Simulation summary

hexagonal Hf5Ir3B [P63/mcm]
functional: r2SCAN+rVV10
atomic volume: 17.1 Å^3/atom

monoclinic Ca3MnAgBi3 [Cc]
functional: r2SCAN+rVV10
net magnetization: 0.00 μB/atom

orthorhombic bismuth metasilicate (Bi2SiO5) [Cmc21]
functional: GGA-PBE
atomic volume: 14.6 Å^3/atom

orthorhombic TlCuAu2S2 [Cmce]
functional: HSE
calculated minimum direct band gap: 2.53 eV
calculated density: 7.02 g cm⁻³
energy relative to competing phases: 18 meV/atom